free-standing (211) slab of antipolar orthorhombic (Pbca) ZrO2 with 4 cation layers, indexed on a 10.1 × 5.3 × 5.1 Å cell, bare by one-shot HSE06 on r2SCAN+rVV10 orbitals and geometries (remark: not checked against measurements; the k-mesh can miss a band edge) → ionisation energy (mean of both faces) 7.81 eV, electron affinity (mean of both faces) 2.60 eV, theoretical band gap (counting any surface states) 5.21 eV
unsupported 6-cation-layer HfO2 (001) slab cleaved from the monoclinic P21/c phase, with 1 H2O taken up on each face per 26 Å² cell by HSE06 on r2SCAN+rVV10 geometries (remark: this method missed its lab check; sensitive to the arrangement of H; the k-mesh can miss a band edge) → ionisation energy (from the bulk band edge, mean of both faces) 7.84 eV
Pca2_1 Hf0.5Zr0.5O2 (010) slab in vacuum (6 cation layers), polar axis c, Hf and Zr in alternate planes, 2×1 cell, bare by r2SCAN+rVV10 (remark: not checked against measurements; the k-mesh can miss a band edge) → ionisation energy (mean of both faces) 8.07 eV, electron affinity (mean of both faces) 3.90 eV, theoretical band gap (counting any surface states) 4.18 eV
unsupported 6-cation-layer slab model of the brookite TiO2 (100) surface, indexed on a 9.2 × 5.4 × 5.1 Å cell, bare by HSE06 on r2SCAN+rVV10 geometries (remark: this method missed its lab check; the k-mesh can miss a band edge) → ionisation energy (from the bulk band edge, mean of both faces) 8.78 eV